DFT results

interstitial hydrogen near the interface between amorphous Al2O3 and the underlying amorphous Si3N4, depth of 2.3 Å in amorphous Si3N4 from interface 2, 1 N neighbor(s) in charge state +1, 1 Al and 1 Si neighbor(s) in charge state -1 by HSE06 (remark: one site in one model; a metastable level; the H stays a proton, with its electrons on the stack's own atoms; its depth differs with its charge; this method missed its lab check) -> 0/-1 trap level above the valence band edge of amorphous Si3N4 0.20 eV, energy from the 0/-1 transition level up to the amorphous Si3N4 CBM 4.24 eV, 0/-1 trap level above the valence band edge of amorphous Al2O3 2.33 eV, energy from the 0/-1 transition level up to the amorphous Al2O3 CBM 3.10 eV
P on Si's site near the interface of SiO2 on Si(001) (model 3), depth in Si = 3.4 Å, relative to interface 1 by HISS (remark: one site in one model; shallow levels aren't counted) -> stable charge state q for EF = EV (Si) 1 e, stable defect charge at the n-type limit of the Si gap (EF = E_CBM) 0.00 e
the reaction HCl* → Cl* + H* on Al-terminated D023-ZrAl3(110) by harmonic transition-state theory on optB88-vdW//rev-vdW-DF2 (remark: the same calculation in rev-vdW-DF2 missed its lab check on barriers) -> log10 k_fwd (s⁻¹) at 200 °C 11.5, log10 k_fwd (s⁻¹) at 300 °C 11.5, log10 k_fwd (s⁻¹) at 400 °C 11.5, log10 kb (s⁻¹ per site, unit coverages) at 300 °C -3.5, log10 of the fraction of gas-phase collisions with the surface that lead to reaction at 300 °C -0.3
Ga7AlAs8 (F-43m), interstitial Fe, an ordered alloy by HSE06 (remark: a lower state may be missing; spin-orbit coupling matters here, and is left out; less sure for a partly filled d or f shell; a charge may not be stable; this method missed its lab check) -> ε(2+/1+) − Ev 0.11 eV, Ec − ε(2+/1+) 1.37 eV
Al diffusion along the (21-31) twin boundary in hcp Ru by RPBE (remark: the same calculation in r2SCAN missed its lab check) -> substitutional aluminum energy relative to the most stable aluminum state there 0.00 eV, energy of the Al–vacancy pair on the Ru lattice sites above the Al ground-state configuration there 1.10 eV, interstitial or interstitialcy Al defect energy, with the most stable Al state there as zero 1.02 eV
Fe_Mo–V_Se complex in free-standing monolayer 2H-MoSe2 by r2SCAN+rVV10 + spin-orbit coupling (remark: such values missed their lab check) -> ε(1+/0) − Ev 0.10 eV, Ec − ε(1+/0) 1.36 eV, absolute (+1/0) transition level (vacuum level = 0) -5.38 eV, ε(0/1-) − Ev 1.04 eV, Ec − ε(0/1-) 0.43 eV, absolute (0/-1) transition level (vacuum level = 0) -4.44 eV
free-standing (001) slab of monoclinic (P21/c) ZrO2 with 6 cation layers, 2×1 lateral cell (54 Å²), no adsorbates, 1 substitutional Ba at Zr sites and 1 V_O, dopants in the subsurface cation layer by r2SCAN+rVV10 (remark: not checked against measurements; includes a lasting rearrangement of the host) -> solution energy per Ba, taking up rock-salt BaO and giving off monoclinic ZrO2 0.604 eV per Ba, ΔE_vac(doped) − ΔE_vac(undoped) with ΔE_vac taken as dopant-side face minus far face -0.51 eV
the reaction Cu(P(CH3)3)(acac)* → Cu(CH3C(O)CHC(CH2)O)(P(CH3)3)* + H* on Al-terminated θ-CuAl2(001) precovered with 1.6 acac per nm², 1.83 nm² cell, acac: acetylacetonate by rev-vdW-DF2 (remark: the surface itself rearranges) -> dTS(C-H), breaking bond 1.68 Å, imaginary frequency of the transition state (magnitude, rigid slab) 1232 1/cm, transition-state net Bader charge of the adsorbate -3.72 e, ZPE(TS) − ZPE(reactant state) -0.20 eV
O-site Cl dopant in a-InGaZnO4 (270 K/ps quench), O site with bonds of 1.87 Å to Ga, 2.03 and 2.05 Å to Zn and 2.26 Å to In before substitution by HSE06 (remark: a learned potential made the glass; not checked against measurements; one site in one model; one of its charges may have a lower form; includes a lasting rearrangement of the glass; in a larger cell the conduction band may take its electrons) -> Ec − ε(1+/1-) -0.33 eV
the reaction SiCl4* → SiCl3* + Cl* on Si-terminated MnP-type RhSi(011) (axes b < a < c) precovered with 20.2 Rh per nm², 1.58 nm² cell by RPBE//rev-vdW-DF2 (remark: the saddle is mainly another motion than the bond's breaking; it binds differently on the clean surface) -> ΔΔE_TS (covered − clean, each vs. gas phase) -0.77 eV
amorphous SiO2 with 4.1 OH per nm², etch step (*O)2SiF2 + H(g) → (*O)SiF2• + *OH (H• breaking the Si-O back bond, from the O side; once the site has reacted with 1 HF), at a site with one Si that starts bonded to F at 1.57, F at 1.58, O at 1.60 and O at 1.61 Å, whose 1.61 Å bond breaks, 1.45 nm² cell by HSE06-D3(BJ)//r2SCAN+rVV10 with a ωB97M-V cluster correction (remark: not checked against measurements; one patch of a glass that a learned potential made; one site of one small amorphous model; the surface is metastable, as it has a lower form) -> initial-state adsorption energy Ead (negative for binding) -0.03 eV
amorphous In-Ga-O with In:Ga = 1:5, Ga atom (neighbours O at 1.88, 1.91, 1.94, 1.95 and 2.04 Å; nearest metal Ga at 3.13 Å), undefected host, quenched structure no. 3 by LAK ΔSCF on r2SCAN geometries (remark: not checked against measurements; a learned potential made the glass) -> EB(Ga 2p) − ⟨EB(Ga 2p, defect-free film)⟩ -0.01 eV